| formula | space group | system | method | remark | result |
|---|---|---|---|---|---|
| tetragonal lead titanate | - | V_O migration, ion charge: -2, path: the easiest that leads in all three directions | r2SCAN on a learned potential's paths | - | 3D migration barrier 1.42 eV |
| CuAuF4 | P-1 | (011) surface, ending in half a plane of Cu over F, from the bulk band edges | HSE06 | - | ionization potential 8.9 eV |
| ScI3 | R-3 | interstitial H, in the growth that favours it most | r2SCAN+rVV10 with HSE06 band edges | - | energy of defect formation with the Fermi level at the gap centre 2.04 eV |
| AgTlTe | Pnma | (100)-oriented surface, Te termination above Ag, from the bulk band edges | r2SCAN+rVV10 | - | electron affinity (EA) 4.2 eV |
| ZnMg4O5 | C2/m | Sm atom occupying a Zn lattice site (SmZn), at the chemical potential limit most favorable to the defect | r2SCAN with HSE06 band edges | further charges may be stable | energy of defect formation with the Fermi level at the gap centre 1.86 eV |
| K2NiF4-type dicalcium silicate | I4/mmm | (101)-oriented surface, a half-occupied layer of Ca termination above O | r2SCAN | - | surface energy averaged over both terminations 1.38 J/m²; height of occupied surface states above the valence-band maximum (VBM) 0.40 eV; unoccupied surface-state depth (E_c − E_ss) 2.28 eV; average of the principal surface stresses (mean of both faces, tension positive) 0.9 N/m |
| SiSe2 (silicon diselenide) | P2_1/c | N atom occupying a Se lattice site (NSe), Wyck. 4e, frac. coords 0.42 0.17 0.4, defect's lowest-energy growth limit | r2SCAN+rVV10 with HSE06 band edges | further charges may be stable | energy of defect formation with the Fermi level at the gap centre 1.49 eV |
| In2O3 | - | Co migration by the interstitial mechanism, bixbyite, charge +2, unpaired electrons: 3 | RPA+ on HSE06's orbitals | this method missed its lab check | E_mig for diffusion in three dimensions 0.90 eV |